Calculated properties

According to DFT-r2SCAN, Pb5Se3Te2 (Immm) (at 1 GPa) has a lowest q = 0 optical phonon frequency ν_opt (minus sign if imaginary) of -31.64 cm⁻¹.

At the PBEsol+D3(BJ)+SOC level, BaMgPH (P63mc) (-3% biaxial strain in the (0001) plane) shows a lowest q = 0 optical phonon frequency ν_opt (minus sign if imaginary) of 70.31 cm⁻¹.

At the rVV10 level, Ca2LaC2 (R-3m, rhombohedral) shows a lowest q = 0 optical phonon frequency ν_opt (minus sign if imaginary) of 41.19 cm⁻¹.

According to HSEsol+SOC, LiYSe2 (I41/amd, tetragonal) has a lowest q = 0 optical phonon frequency ν_opt (minus sign if imaginary) of 77.98 cm⁻¹.

At the DFT-r2SCAN level, corundum-type In2S3 (-1% biaxial strain in the (11-20) plane) shows a lowest q = 0 optical phonon frequency ν_opt (minus sign if imaginary) of 65.62 cm⁻¹.

According to HSE06+D3(BJ), Nb3S2 (I4/mmm, tetragonal) (remark: doubtful: this method may have relaxed the cell to another structure than the given one) has a lowest q = 0 optical phonon frequency ν_opt (minus sign if imaginary) of 104.1 cm⁻¹.

At the DFT-HSE06 level, Sr6Ca2N4Se (R3m, rhombohedral) (+0.8% biaxial strain in the (0001) plane) shows a lowest q = 0 optical phonon frequency ν_opt (minus sign if imaginary) of 64.03 cm⁻¹.

According to SevenNet-l3i5 (machine-learned potential), In3Al2N2As3 (R3m) has a lowest q = 0 optical phonon frequency ν_opt (minus sign if imaginary) of 27.27 cm⁻¹.